Calculated properties

Formula & Theory & Remark & Site-to-site standard deviation of the lowest H hopping barrier, metal-to-metal hops, q = -1 [eV] \\
\hline
interstitial H in a-InGaZnO$_{4}$ at a reduced density of 5.53 g/cm³ & DD-PBE0 & a learned potential made the glass; not checked against measurements; in r2SCAN it would probably ionise first at some sites & 0.45 \\